Relaxed structures from a DFT study of these cases:
- MoO2Cl2 adsorbed on Si0.5Ge0.5(100)-(2×1), with one H on each dimer atom
- the reaction Si-H* + MoO2Cl2 → Si-(MoO2Cl2·H)* on Si0.5Ge0.5(100)-(2×1), with one H on each dimer atom
- the reaction Ge-H* + MoO2Cl2 → Ge-Cl* + MoHO2Cl on Si0.5Ge0.5(100)-(2×1), with one H on each dimer atom
- the reaction Si-H* + MoO2Cl2 → Si-Cl* + MoHO2Cl on Si0.5Ge0.5(100)-(2×1), with one H on each dimer atom
- the reaction MoO2Cl2 → MoO2Cl2* (in which the surface's Ge-Si bond parts) on Si0.5Ge0.5(100)-(2×1), with one H on each dimer atom
- the reaction Ge-H* + MoO2Cl2 → Ge-(MoO2Cl2·H)* on Si0.5Ge0.5(100)-(2×1), with one H on each dimer atom
- the reaction Ge-H* + MoO2Cl2 → Ge-MoO2Cl* + HCl on Si0.5Ge0.5(100)-(2×1), with one H on each dimer atom
- the reaction MoO2Cl2 → MoO2Cl* + Cl* (opening one of the surface's Si-Ge bonds) on Si0.5Ge0.5(100)-(2×1), with one H on each dimer atom

They can include metastable forms and reference structures, such as a clean host or a free molecule. Learned potentials proposed many of the starting structures, and made any amorphous part.

A slab (Cl2Ge28H24MoO2Si28), relaxed in r2SCAN+rVV10 with the first 32 atoms held:
85
Lattice="11.0667 0 0 0 11.0667 0 0 0 30" pbc="T T F"
H 3.598 0.842 6.015
H 9.121 0.841 6.006
H 4.704 1.916 6.021
H 10.257 1.954 6.036
H 0.807 3.582 6.037
H 6.372 3.599 6.017
H 1.93 4.685 6.029
H 7.483 4.721 6.046
H 9.133 6.326 6.044
H 3.584 6.371 6
H 4.724 7.488 6.036
H 10.237 7.505 6.044
H 0.831 9.102 6.049
H 6.342 9.119 6.042
H 1.928 10.234 6.017
H 7.467 10.225 6.018
Ge 2.767 0 6.959
Ge 8.3 0 6.959
Si 0 2.767 6.959
Ge 5.533 2.767 6.959
Ge 2.767 5.533 6.959
Si 8.3 5.533 6.959
Si 0 8.3 6.959
Si 5.533 8.3 6.959
Si 1.383 1.383 8.343
Ge 6.917 1.383 8.343
Si 4.15 4.15 8.343
Ge 9.683 4.15 8.343
Si 1.383 6.917 8.343
Si 6.917 6.917 8.343
Ge 4.15 9.683 8.343
Ge 9.683 9.683 8.343
Si 2.725 2.808 9.672
Si 0.052 5.513 9.702
Ge 5.534 5.534 9.722
Ge 2.754 8.278 9.743
Si 8.257 8.302 9.687
Si 5.549 11.045 9.714
Ge 11.064 0.045 9.761
Ge 8.332 2.741 9.788
Ge 4.118 1.386 10.98
Ge 9.664 6.899 10.983
Si 1.373 4.132 11.132
Si 6.934 4.164 11.062
Si 1.396 9.702 11.058
Si 9.715 1.397 11.229
Ge 4.165 6.922 11.224
Ge 6.9 9.658 11.167
Ge 5.533 2.774 12.363
Si 8.28 5.547 12.358
Ge 11.049 8.323 12.361
Si 2.771 11.061 12.353
Si 0.042 2.77 12.569
Ge 2.737 5.492 12.619
Ge 8.333 11.05 12.624
Si 5.538 8.3 12.652
Si 1.461 1.299 13.811
Ge 9.643 4.239 13.84
Si 4.087 9.784 13.839
Ge 6.825 1.424 13.92
Si 6.993 6.835 13.857
Ge 1.279 6.977 13.927
Si 9.765 9.603 13.906
Ge 4.23 4.074 13.957
Si 4.994 0.46 15.118
Ge 7.803 3.293 15.136
Si 6.102 5.04 15.098
Si 10.52 6.048 15.14
Ge 8.796 7.781 15.135
Ge 2.228 8.91 15.07
Si 0.48 10.619 15.051
Ge 3.256 2.178 15.15
O 5.262 8.143 16.378
H 5.352 0.058 16.509
H 5.816 5.391 16.517
H 10.862 5.641 16.534
H 2.573 8.613 16.549
H 0.157 11.014 16.454
H 2.822 2.518 16.585
H 8.205 2.957 16.581
H 8.376 8.151 16.563
Cl 3.048 5.986 17.569
Mo 4.552 7.661 17.829
O 5.793 7.043 18.768
Cl 3.797 9.46 18.961

A slab (Cl2Ge28H24MoO2Si28), relaxed in r2SCAN+rVV10 with the first 32 atoms held:
85
Lattice="11.0667 0 0 0 11.0667 0 0 0 30" pbc="T T F"
H 3.598 0.842 6.015
H 9.121 0.841 6.006
H 4.704 1.916 6.021
H 10.257 1.954 6.036
H 0.807 3.582 6.037
H 6.372 3.599 6.017
H 1.93 4.685 6.029
H 7.483 4.721 6.046
H 9.133 6.326 6.044
H 3.584 6.371 6
H 4.724 7.488 6.036
H 10.237 7.505 6.044
H 0.831 9.102 6.049
H 6.342 9.119 6.042
H 1.928 10.234 6.017
H 7.467 10.225 6.018
Ge 2.767 0 6.959
Ge 8.3 0 6.959
Si 0 2.767 6.959
Ge 5.533 2.767 6.959
Ge 2.767 5.533 6.959
Si 8.3 5.533 6.959
Si 0 8.3 6.959
Si 5.533 8.3 6.959
Si 1.383 1.383 8.343
Ge 6.917 1.383 8.343
Si 4.15 4.15 8.343
Ge 9.683 4.15 8.343
Si 1.383 6.917 8.343
Si 6.917 6.917 8.343
Ge 4.15 9.683 8.343
Ge 9.683 9.683 8.343
Si 2.725 2.808 9.674
Si 0.051 5.513 9.701
Ge 5.534 5.533 9.723
Ge 2.754 8.278 9.743
Si 8.257 8.302 9.688
Si 5.549 11.046 9.713
Ge 11.065 0.045 9.761
Ge 8.332 2.741 9.787
Ge 4.117 1.383 10.982
Ge 9.667 6.899 10.983
Si 1.372 4.133 11.133
Si 6.934 4.163 11.063
Si 1.397 9.702 11.059
Si 9.714 1.398 11.229
Ge 4.165 6.922 11.224
Ge 6.898 9.66 11.167
Ge 5.534 2.771 12.364
Si 8.283 5.547 12.356
Ge 11.053 8.322 12.363
Si 2.771 11.058 12.358
Si 0.042 2.77 12.57
Ge 2.731 5.498 12.621
Ge 8.332 11.052 12.624
Si 5.533 8.305 12.652
Si 1.459 1.298 13.812
Ge 9.644 4.241 13.842
Si 6.996 6.842 13.849
Si 4.079 9.779 13.85
Ge 6.823 1.421 13.927
Ge 4.22 4.07 13.95
Ge 1.285 6.989 13.939
Si 9.768 9.606 13.901
Si 4.991 0.455 15.126
Ge 7.804 3.293 15.138
Si 6.1 5.038 15.069
Si 10.523 6.05 15.142
Ge 8.801 7.783 15.128
Ge 2.231 8.913 15.107
Si 0.48 10.617 15.051
Ge 3.255 2.175 15.152
O 5.348 8.075 16.362
H 0.142 11.022 16.448
H 5.343 0.05 16.517
H 5.8 5.387 16.494
H 10.858 5.645 16.539
H 2.822 2.521 16.585
H 8.194 2.976 16.591
H 8.385 8.162 16.556
H 2.575 8.629 16.577
Cl 3.203 5.881 17.617
Mo 4.87 7.398 17.83
O 4.282 8.663 18.757
Cl 6.672 6.622 18.938

A slab (Cl2Ge28H24MoO2Si28), relaxed in r2SCAN+rVV10 with the first 32 atoms held:
85
Lattice="11.0667 0 0 0 11.0667 0 0 0 30" pbc="T T F"
H 3.598 0.842 6.015
H 9.121 0.841 6.006
H 4.704 1.916 6.021
H 10.257 1.954 6.036
H 0.807 3.582 6.037
H 6.372 3.599 6.017
H 1.93 4.685 6.029
H 7.483 4.721 6.046
H 9.133 6.326 6.044
H 3.584 6.371 6
H 4.724 7.488 6.036
H 10.237 7.505 6.044
H 0.831 9.102 6.049
H 6.342 9.119 6.042
H 1.928 10.234 6.017
H 7.467 10.225 6.018
Ge 2.767 0 6.959
Ge 8.3 0 6.959
Si 0 2.767 6.959
Ge 5.533 2.767 6.959
Ge 2.767 5.533 6.959
Si 8.3 5.533 6.959
Si 0 8.3 6.959
Si 5.533 8.3 6.959
Si 1.383 1.383 8.343
Ge 6.917 1.383 8.343
Si 4.15 4.15 8.343
Ge 9.683 4.15 8.343
Si 1.383 6.917 8.343
Si 6.917 6.917 8.343
Ge 4.15 9.683 8.343
Ge 9.683 9.683 8.343
Si 2.725 2.806 9.675
Si 0.05 5.513 9.704
Ge 5.535 5.534 9.719
Ge 2.755 8.279 9.741
Si 8.258 8.303 9.69
Si 5.55 11.047 9.717
Ge 11.063 0.045 9.758
Ge 8.332 2.739 9.786
Ge 4.118 1.384 10.988
Ge 9.664 6.9 10.989
Si 1.368 4.127 11.134
Si 6.935 4.164 11.058
Si 1.394 9.703 11.052
Si 9.709 1.391 11.227
Ge 4.172 6.927 11.218
Ge 6.905 9.665 11.174
Ge 5.539 2.777 12.365
Si 8.277 5.543 12.359
Ge 11.053 8.328 12.362
Si 2.766 11.055 12.355
Si 0.03 2.758 12.569
Ge 2.739 5.499 12.601
Ge 8.338 11.053 12.645
Si 5.542 8.308 12.653
Si 1.446 1.286 13.812
Ge 9.631 4.225 13.84
Si 4.074 9.774 13.843
Ge 6.833 1.443 13.941
Ge 4.232 4.093 13.938
Si 6.992 6.835 13.858
Ge 1.301 6.989 13.912
Si 9.783 9.605 13.925
Si 4.956 0.496 15.073
Ge 3.23 2.211 15.122
Si 6.066 5.079 15.127
Si 10.557 6.023 15.111
Ge 8.836 7.743 15.105
Ge 2.263 8.875 15.13
Si 0.511 10.593 15.079
Ge 7.779 3.328 15.168
O 5.704 8.518 16.382
H 5.255 0.147 16.496
H 5.72 5.483 16.521
H 10.891 5.632 16.511
H 0.172 11.012 16.472
H 2.818 2.534 16.567
H 8.197 2.986 16.607
H 8.469 8.052 16.563
H 2.652 8.524 16.574
Cl 7.833 10.725 17.67
Mo 6.19 9.177 17.856
O 6.786 7.904 18.766
Cl 4.389 9.942 18.969

A slab (Cl2Ge28H24MoO2Si28), relaxed in r2SCAN+rVV10 with the first 32 atoms held:
85
Lattice="11.0667 0 0 0 11.0667 0 0 0 30" pbc="T T F"
H 3.598 0.842 6.015
H 9.121 0.841 6.006
H 4.704 1.916 6.021
H 10.257 1.954 6.036
H 0.807 3.582 6.037
H 6.372 3.599 6.017
H 1.93 4.685 6.029
H 7.483 4.721 6.046
H 9.133 6.326 6.044
H 3.584 6.371 6
H 4.724 7.488 6.036
H 10.237 7.505 6.044
H 0.831 9.102 6.049
H 6.342 9.119 6.042
H 1.928 10.234 6.017
H 7.467 10.225 6.018
Ge 2.767 0 6.959
Ge 8.3 0 6.959
Si 0 2.767 6.959
Ge 5.533 2.767 6.959
Ge 2.767 5.533 6.959
Si 8.3 5.533 6.959
Si 0 8.3 6.959
Si 5.533 8.3 6.959
Si 1.383 1.383 8.343
Ge 6.917 1.383 8.343
Si 4.15 4.15 8.343
Ge 9.683 4.15 8.343
Si 1.383 6.917 8.343
Si 6.917 6.917 8.343
Ge 4.15 9.683 8.343
Ge 9.683 9.683 8.343
Si 2.735 2.803 9.673
Si 0.039 5.515 9.704
Ge 5.531 5.537 9.726
Ge 2.754 8.279 9.741
Si 8.262 8.287 9.686
Si 5.546 11.057 9.714
Ge 11.065 0.046 9.759
Ge 8.333 2.742 9.788
Ge 4.133 1.4 11.01
Ge 9.652 6.886 11.015
Si 1.371 4.13 11.109
Si 6.937 4.166 11.065
Si 1.398 9.705 11.053
Ge 6.901 9.653 11.137
Si 9.717 1.4 11.227
Ge 4.158 6.923 11.226
Ge 5.546 2.815 12.406
Si 8.245 5.534 12.406
Ge 11.056 8.326 12.356
Si 2.769 11.064 12.356
Si 0.067 2.761 12.56
Ge 2.707 5.49 12.598
Si 5.534 8.327 12.631
Ge 8.35 11.014 12.592
Si 1.471 1.291 13.829
Ge 9.708 4.26 13.84
Si 4.073 9.783 13.838
Ge 6.804 1.334 13.885
Si 6.97 6.885 13.87
Ge 1.278 6.99 13.922
Si 9.787 9.601 13.904
Ge 4.189 4.106 13.962
Si 4.975 0.447 15.143
Ge 8.105 2.95 15.143
Ge 8.798 7.806 15.147
Ge 2.26 8.876 15.122
Si 0.506 10.597 15.068
Ge 3.259 2.187 15.167
Si 5.787 5.361 15.229
Si 10.53 6.079 15.171
O 6.853 4.21 15.769
H 5.152 6.024 16.398
H 5.355 0.014 16.515
H 10.9 5.659 16.549
H 0.156 11.006 16.459
H 2.822 2.522 16.598
H 8.387 8.23 16.557
H 2.66 8.532 16.563
H 9.016 2.216 17.23
Mo 7.808 3.315 17.622
O 6.473 2.344 17.822
Cl 8.018 5.602 18.082
Cl 8.983 2.879 19.577

A slab (Cl2Ge28H24MoO2Si28), relaxed in r2SCAN+rVV10 with the first 32 atoms held:
85
Lattice="11.0667 0 0 0 11.0667 0 0 0 30" pbc="T T F"
H 3.598 0.842 6.015
H 9.121 0.841 6.006
H 4.704 1.916 6.021
H 10.257 1.954 6.036
H 0.807 3.582 6.037
H 6.372 3.599 6.017
H 1.93 4.685 6.029
H 7.483 4.721 6.046
H 9.133 6.326 6.044
H 3.584 6.371 6
H 4.724 7.488 6.036
H 10.237 7.505 6.044
H 0.831 9.102 6.049
H 6.342 9.119 6.042
H 1.928 10.234 6.017
H 7.467 10.225 6.018
Ge 2.767 0 6.959
Ge 8.3 0 6.959
Si 0 2.767 6.959
Ge 5.533 2.767 6.959
Ge 2.767 5.533 6.959
Si 8.3 5.533 6.959
Si 0 8.3 6.959
Si 5.533 8.3 6.959
Si 1.383 1.383 8.343
Ge 6.917 1.383 8.343
Si 4.15 4.15 8.343
Ge 9.683 4.15 8.343
Si 1.383 6.917 8.343
Si 6.917 6.917 8.343
Ge 4.15 9.683 8.343
Ge 9.683 9.683 8.343
Si 2.727 2.796 9.678
Si 0.049 5.511 9.703
Ge 5.536 5.535 9.701
Ge 2.749 8.291 9.74
Si 8.249 8.307 9.688
Si 5.55 11.043 9.718
Ge 0.009 0.041 9.772
Ge 8.336 2.737 9.791
Ge 4.124 1.374 10.999
Si 6.943 4.187 11.041
Ge 9.657 6.905 10.974
Si 1.366 4.114 11.129
Si 1.416 9.71 11.09
Si 9.713 1.384 11.24
Ge 4.16 6.915 11.185
Ge 6.883 9.653 11.184
Ge 5.513 2.832 12.329
Si 8.285 5.551 12.36
Ge 11.022 8.342 12.35
Si 2.822 11.042 12.425
Si 0.052 2.741 12.586
Ge 2.716 5.518 12.574
Si 5.54 8.24 12.646
Ge 8.328 11.035 12.647
Ge 9.655 4.235 13.825
Si 1.481 1.274 13.86
Ge 6.885 1.558 13.857
Ge 4.233 4.163 13.912
Si 7.014 6.83 13.883
Ge 1.219 6.945 13.874
Si 3.973 9.539 13.876
Si 9.769 9.603 13.938
Ge 7.821 3.369 15.141
Si 6.085 5.075 15.133
Si 10.522 6.015 15.121
Ge 2.13 8.768 15.15
O 4.792 10.404 15.094
Si 0.492 10.581 15.101
Ge 3.184 2.374 15.173
Ge 8.827 7.761 15.157
Si 5.15 0.976 15.344
H 5.722 5.372 16.541
H 10.916 5.609 16.499
H 0.147 10.988 16.492
H 2.722 2.792 16.574
H 8.207 2.929 16.559
H 8.458 8.092 16.599
H 2.549 8.425 16.578
Cl 5.464 8.085 16.868
Mo 5.933 10.387 16.964
O 7.578 10.617 16.991
H 5.209 0.936 17.153
Cl 5.181 10.391 19.167

A slab (Cl2Ge28H24MoO2Si28), relaxed in r2SCAN+rVV10 with the first 32 atoms held:
85
Lattice="11.0667 0 0 0 11.0667 0 0 0 30" pbc="T T F"
H 3.598 0.842 6.015
H 9.121 0.841 6.006
H 4.704 1.916 6.021
H 10.257 1.954 6.036
H 0.807 3.582 6.037
H 6.372 3.599 6.017
H 1.93 4.685 6.029
H 7.483 4.721 6.046
H 9.133 6.326 6.044
H 3.584 6.371 6
H 4.724 7.488 6.036
H 10.237 7.505 6.044
H 0.831 9.102 6.049
H 6.342 9.119 6.042
H 1.928 10.234 6.017
H 7.467 10.225 6.018
Ge 2.767 0 6.959
Ge 8.3 0 6.959
Si 0 2.767 6.959
Ge 5.533 2.767 6.959
Ge 2.767 5.533 6.959
Si 8.3 5.533 6.959
Si 0 8.3 6.959
Si 5.533 8.3 6.959
Si 1.383 1.383 8.343
Ge 6.917 1.383 8.343
Si 4.15 4.15 8.343
Ge 9.683 4.15 8.343
Si 1.383 6.917 8.343
Si 6.917 6.917 8.343
Ge 4.15 9.683 8.343
Ge 9.683 9.683 8.343
Si 2.727 2.806 9.673
Si 0.049 5.511 9.701
Ge 5.532 5.534 9.724
Ge 2.752 8.28 9.743
Si 8.259 8.301 9.686
Si 5.552 11.048 9.712
Ge 11.064 0.045 9.762
Ge 8.332 2.74 9.789
Ge 4.119 1.382 10.984
Ge 9.667 6.901 10.986
Si 1.366 4.125 11.129
Si 6.935 4.164 11.064
Si 1.393 9.702 11.06
Si 9.715 1.399 11.232
Ge 4.16 6.921 11.224
Ge 6.909 9.668 11.163
Ge 5.533 2.777 12.37
Si 8.277 5.55 12.361
Ge 11.049 8.325 12.367
Si 2.767 11.061 12.356
Si 0.046 2.757 12.58
Ge 2.717 5.491 12.608
Si 5.539 8.317 12.633
Ge 8.351 11.046 12.636
Si 1.462 1.284 13.832
Ge 9.666 4.256 13.847
Si 6.991 6.863 13.84
Si 4.08 9.776 13.831
Ge 6.81 1.394 13.932
Ge 4.203 4.074 13.942
Ge 1.279 6.981 13.926
Si 9.786 9.604 13.929
Ge 7.722 3.368 15.048
Si 4.972 0.45 15.131
Si 6.016 5.126 15.093
Ge 8.792 7.79 15.143
Ge 2.275 8.862 15.114
Si 0.529 10.577 15.075
Ge 3.25 2.182 15.163
Si 10.522 6.062 15.16
H 5.324 0.021 16.513
H 5.733 5.476 16.513
H 10.868 5.65 16.548
H 0.225 10.965 16.474
H 2.833 2.534 16.595
H 8.355 8.159 16.564
H 2.679 8.522 16.555
O 8.164 3.057 16.791
H 7.696 0.867 17.086
Cl 10.952 2.448 17.839
Mo 8.727 1.829 18.025
Cl 9.32 10.709 18.492
O 7.902 2.246 19.408

A slab (Cl2Ge28H24MoO2Si28, net moment 1 μB), relaxed in r2SCAN+rVV10 with the first 32 atoms held:
85
Lattice="11.0667 0 0 0 11.0667 0 0 0 30" pbc="T T F"
H 3.598 0.842 6.015
H 9.121 0.841 6.006
H 4.704 1.916 6.021
H 10.257 1.954 6.036
H 0.807 3.582 6.037
H 6.372 3.599 6.017
H 1.93 4.685 6.029
H 7.483 4.721 6.046
H 9.133 6.326 6.044
H 3.584 6.371 6
H 4.724 7.488 6.036
H 10.237 7.505 6.044
H 0.831 9.102 6.049
H 6.342 9.119 6.042
H 1.928 10.234 6.017
H 7.467 10.225 6.018
Ge 2.767 0 6.959
Ge 8.3 0 6.959
Si 0 2.767 6.959
Ge 5.533 2.767 6.959
Ge 2.767 5.533 6.959
Si 8.3 5.533 6.959
Si 0 8.3 6.959
Si 5.533 8.3 6.959
Si 1.383 1.383 8.343
Ge 6.917 1.383 8.343
Si 4.15 4.15 8.343
Ge 9.683 4.15 8.343
Si 1.383 6.917 8.343
Si 6.917 6.917 8.343
Ge 4.15 9.683 8.343
Ge 9.683 9.683 8.343
Si 2.729 2.807 9.669
Si 0.054 5.511 9.706
Ge 5.541 5.533 9.717
Ge 2.732 8.285 9.748
Si 8.257 8.312 9.688
Si 5.554 11.046 9.715
Ge 0.007 0.02 9.775
Ge 8.328 2.757 9.79
Ge 4.12 1.382 10.976
Ge 9.652 6.894 10.978
Si 1.38 4.127 11.128
Si 6.941 4.182 11.084
Si 1.361 9.653 11.124
Si 9.717 1.406 11.201
Ge 4.164 6.928 11.184
Ge 6.909 9.672 11.175
Si 2.766 11.057 12.347
Ge 5.543 2.774 12.363
Si 8.294 5.585 12.398
Ge 10.985 8.25 12.467
Ge 8.356 0.021 12.623
Si 0.034 2.769 12.56
Ge 2.768 5.493 12.59
Si 5.513 8.304 12.618
Si 1.464 1.301 13.799
Ge 9.675 4.272 13.827
Si 4.089 9.792 13.819
Ge 6.854 1.462 13.93
Ge 4.243 4.076 13.943
Si 6.951 6.87 13.854
Ge 1.324 6.917 13.968
Si 9.755 9.649 13.953
Si 5.002 0.472 15.111
Ge 3.262 2.182 15.138
Si 6.058 5.09 15.132
Ge 2.272 8.908 15.119
Si 0.519 10.625 15.072
Ge 7.818 3.381 15.167
Ge 8.246 8.326 15.268
H 0.75 3.977 15.593
Si 0.677 5.447 15.761
H 7.216 9.344 15.814
H 0.203 0.006 16.457
H 5.341 0.056 16.502
H 5.679 5.49 16.514
H 2.831 2.518 16.57
H 8.196 2.987 16.604
O 10.434 5.914 16.636
H 2.679 8.62 16.567
Cl 2.285 5.718 17.072
Mo 9.188 7.125 17.341
O 7.738 6.585 17.961
Cl 10.065 8.969 18.331

A slab (ClGe28H23MoO2Si28), relaxed in r2SCAN+rVV10 with the first 32 atoms held:
83
Lattice="11.0667 0 0 0 11.0667 0 0 0 30" pbc="T T F"
H 3.598 0.842 6.015
H 9.121 0.841 6.005
H 4.704 1.916 6.021
H 10.257 1.954 6.036
H 0.807 3.582 6.037
H 6.372 3.599 6.017
H 1.93 4.685 6.029
H 7.483 4.721 6.046
H 9.133 6.326 6.044
H 3.584 6.371 6
H 4.724 7.489 6.036
H 10.237 7.505 6.044
H 0.831 9.102 6.049
H 6.342 9.119 6.042
H 1.928 10.234 6.017
H 7.467 10.225 6.018
Ge 2.767 0 6.959
Ge 8.3 0 6.959
Si 0 2.767 6.959
Ge 5.533 2.767 6.959
Ge 2.767 5.533 6.959
Si 8.3 5.533 6.959
Si 0 8.3 6.959
Si 5.533 8.3 6.959
Si 1.383 1.383 8.343
Ge 6.917 1.383 8.343
Si 4.15 4.15 8.343
Ge 9.683 4.15 8.343
Si 1.383 6.917 8.343
Si 6.917 6.917 8.343
Ge 4.15 9.683 8.343
Ge 9.683 9.683 8.343
Si 2.726 2.807 9.675
Si 0.051 5.512 9.704
Ge 5.53 5.535 9.718
Ge 2.753 8.279 9.744
Si 8.258 8.307 9.684
Si 5.551 11.047 9.717
Ge -0.001 0.043 9.759
Ge 8.333 2.738 9.787
Ge 4.115 1.38 10.988
Ge 9.669 6.912 10.979
Si 1.369 4.125 11.137
Si 6.933 4.166 11.052
Si 1.395 9.702 11.06
Si 9.717 1.393 11.229
Ge 4.163 6.919 11.223
Ge 6.907 9.664 11.172
Si 8.273 5.558 12.336
Ge 5.532 2.786 12.362
Ge 11.052 8.327 12.37
Si 2.763 11.059 12.362
Si 0.04 2.753 12.579
Ge 2.731 5.49 12.617
Si 5.538 8.303 12.644
Ge 8.353 11.048 12.642
Si 1.456 1.283 13.839
Ge 9.63 4.249 13.805
Si 6.996 6.838 13.847
Si 4.08 9.773 13.834
Ge 6.82 1.423 13.916
Ge 1.282 6.977 13.927
Si 9.786 9.601 13.935
Ge 4.222 4.07 13.956
Si 4.986 0.455 15.115
Ge 7.786 3.342 15.147
Si 6.058 5.082 15.12
Si 10.521 6.032 15.133
Ge 8.803 7.77 15.133
Ge 2.272 8.862 15.123
Si 0.523 10.579 15.09
Ge 3.252 2.177 15.16
H 5.341 0.031 16.499
H 5.736 5.481 16.519
H 10.856 5.608 16.522
H 0.207 10.967 16.492
H 2.834 2.523 16.594
H 8.371 8.125 16.561
H 2.678 8.519 16.563
O 10.472 2.591 17.022
Mo 8.819 2.362 17.285
Cl 8.259 0.178 17.529
O 8.317 3.335 18.562

A slab (Cl2Ge28H24MoO2Si28), relaxed in r2SCAN+rVV10 with the first 32 atoms held:
85
Lattice="11.0667 0 0 0 11.0667 0 0 0 30" pbc="T T F"
H 3.598 0.842 6.015
H 9.121 0.841 6.006
H 4.704 1.916 6.021
H 10.257 1.954 6.036
H 0.807 3.582 6.037
H 6.372 3.599 6.017
H 1.93 4.685 6.029
H 7.483 4.721 6.046
H 9.133 6.326 6.044
H 3.584 6.371 6
H 4.724 7.488 6.036
H 10.237 7.505 6.044
H 0.831 9.102 6.049
H 6.342 9.119 6.042
H 1.928 10.234 6.017
H 7.467 10.225 6.018
Ge 2.767 0 6.959
Ge 8.3 0 6.959
Si 0 2.767 6.959
Ge 5.533 2.767 6.959
Ge 2.767 5.533 6.959
Si 8.3 5.533 6.959
Si 0 8.3 6.959
Si 5.533 8.3 6.959
Si 1.383 1.383 8.343
Ge 6.917 1.383 8.343
Si 4.15 4.15 8.343
Ge 9.683 4.15 8.343
Si 1.383 6.917 8.343
Si 6.917 6.917 8.343
Ge 4.15 9.683 8.343
Ge 9.683 9.683 8.343
Si 2.747 2.799 9.675
Si 0.036 5.516 9.703
Ge 5.527 5.539 9.724
Ge 2.749 8.282 9.74
Si 8.269 8.278 9.686
Si 5.543 11.065 9.71
Ge 11.06 0.05 9.762
Ge 8.336 2.737 9.79
Ge 4.15 1.408 11.031
Ge 9.646 6.87 11.033
Si 1.372 4.125 11.09
Si 6.934 4.166 11.056
Si 1.392 9.707 11.056
Ge 6.907 9.664 11.108
Si 9.715 1.399 11.242
Ge 4.152 6.924 11.223
Si 2.767 0.002 12.355
Ge 5.583 2.821 12.437
Si 8.235 5.503 12.424
Ge 11.049 8.323 12.363
Si 0.069 2.785 12.553
Ge 2.693 5.485 12.587
Si 5.538 8.352 12.591
Ge 8.322 11.015 12.596
Si 1.462 1.296 13.821
Si 6.968 6.912 13.825
Si 4.074 9.782 13.824
Ge 6.841 1.374 13.94
Ge 9.676 4.228 13.867
Ge 1.274 6.983 13.927
Si 9.777 9.607 13.905
Ge 4.176 4.091 13.952
H 9.685 1.387 15.047
Si 4.982 0.446 15.127
Si 5.43 5.733 15.148
Ge 8.79 7.797 15.138
Ge 2.259 8.879 15.112
Si 0.505 10.598 15.066
Ge 3.252 2.177 15.171
Ge 8.608 2.494 15.219
Si 10.515 6.06 15.163
H 4.454 6.72 15.693
H 5.33 0.003 16.506
H 0.176 10.993 16.465
H 2.823 2.523 16.603
H 10.862 5.669 16.557
H 8.357 8.18 16.558
H 2.669 8.537 16.552
Cl 6.371 4.979 16.851
Mo 8.401 2.595 17.808
O 9.533 1.416 18.196
O 9.016 4.082 18.302
Cl 6.382 2.012 18.65

A slab (Cl2Ge28H24MoO2Si28), relaxed in r2SCAN+rVV10 with the first 32 atoms held:
85
Lattice="11.0667 0 0 0 11.0667 0 0 0 30" pbc="T T F"
H 3.598 0.842 6.015
H 9.121 0.841 6.005
H 4.704 1.916 6.021
H 10.257 1.954 6.036
H 0.807 3.582 6.037
H 6.372 3.599 6.016
H 1.93 4.685 6.029
H 7.483 4.721 6.046
H 9.133 6.326 6.044
H 3.584 6.371 6
H 4.724 7.488 6.036
H 10.237 7.505 6.044
H 0.831 9.102 6.049
H 6.342 9.119 6.042
H 1.928 10.234 6.016
H 7.467 10.225 6.018
Ge 2.767 0 6.959
Ge 8.3 0 6.959
Si 0 2.767 6.959
Ge 5.533 2.767 6.959
Ge 2.767 5.533 6.959
Si 8.3 5.533 6.959
Si 0 8.3 6.959
Si 5.533 8.3 6.959
Si 1.383 1.383 8.343
Ge 6.917 1.383 8.343
Si 4.15 4.15 8.343
Ge 9.683 4.15 8.343
Si 1.383 6.917 8.343
Si 6.917 6.917 8.343
Ge 4.15 9.683 8.343
Ge 9.683 9.683 8.343
Si 2.728 2.804 9.673
Si 0.054 5.51 9.703
Ge 5.545 5.53 9.722
Ge 2.734 8.286 9.743
Si 8.256 8.306 9.691
Si 5.552 11.044 9.715
Ge 0.003 0.028 9.759
Ge 8.324 2.76 9.783
Ge 4.12 1.381 10.984
Ge 9.667 6.9 10.982
Si 1.375 4.125 11.133
Si 6.949 4.183 11.093
Si 1.369 9.679 11.097
Si 9.714 1.402 11.183
Ge 4.159 6.923 11.187
Ge 6.907 9.668 11.177
Ge 5.539 2.776 12.366
Si 8.316 5.573 12.399
Ge 11.006 8.291 12.427
Si 2.769 11.048 12.354
Si 0.042 2.729 12.542
Ge 8.35 0.032 12.606
Ge 2.753 5.497 12.594
Si 5.516 8.292 12.62
Si 1.463 1.28 13.814
Ge 9.641 4.175 13.824
Si 6.967 6.849 13.847
Si 4.081 9.772 13.834
Ge 6.83 1.439 13.934
Ge 4.233 4.079 13.945
Ge 1.322 6.977 13.936
Si 9.757 9.664 13.921
Si 4.993 0.456 15.11
Ge 3.258 2.181 15.137
Si 6.068 5.077 15.125
Ge 2.274 8.882 15.141
Si 0.515 10.602 15.089
Ge 7.778 3.319 15.172
Si 11.022 5.518 15.223
Ge 8.165 8.422 15.213
H 7.075 9.463 15.541
H 0.803 4.626 16.067
O 10.042 6.305 16.319
H 5.331 0.057 16.505
H 5.722 5.486 16.516
H 0.191 11.029 16.479
H 2.824 2.525 16.569
H 8.203 2.977 16.607
H 2.695 8.541 16.575
Mo 9.296 7.57 17.447
Cl 8.725 9.763 17.944
O 8.101 6.749 18.264
Cl 0.237 7.936 18.515
